Calculated properties

Compound, System, Method, C Bader charge (ground state) [e], "Final-state partial charge on C from Bader analysis, including the charge of the core hole [e]", "ΔN_Bader of the adsorbate (core-hole state minus ground state, overestimates charge transfer)", Peak-to-peak variation of the initial-state carbon 1s shift among like atoms [eV]
(101)-oriented α-cristobalite SiO₂ with a single-silanol surface concentration of 4.9 × 10¹⁴ cm⁻², "C atom (in a molecule with no bond to the surface; bonded to 2 H and 2 C; one of 2 alike) of intact adsorbed BuOH, coverage 0.61 × 10¹⁴ cm⁻²", r2SCAN on r2SCAN+rVV10 geometries, 0.03, -1.08, 0.05, 0.24